Calculated properties

barium zinc fluoride (BaZnF4) (Cmc2_1)
functional: DFT-HSE06
calculated band gap: 7.03 eV